PET-MAD-S 1.6 (machine-learned potential) predicts that Ga4Ag3PdSrBa [I212121] has a V/N of 22.1 Å³/atom.
HSE12 predicts that a silicon dopant on a tungsten site (Si_W) in Pt2W [Immm] (1 in 9) has a density of electronic states g(E) within roughly 0.4 eV on either side of the Fermi level of 0.350 states/eV per atom.
r²SCAN predicts that neutral antisite gadolinium on the indium sublattice (Gd_In) in InAu2Gd [Fm-3m] (32-atom cell, from the pure elements) (remark: doubtful: it includes the strain energy of another functional's geometry) has a ΔEf of -0.06 eV.
HSE06 predicts that a zirconium dopant on an indium site (Zr_In) (site 2 of 2) in super-Cmcm indium monoantimonide (1 in 12) has a density of electronic states g(E) within roughly 0.4 eV on either side of the Fermi level of 0.330 states/eV per atom.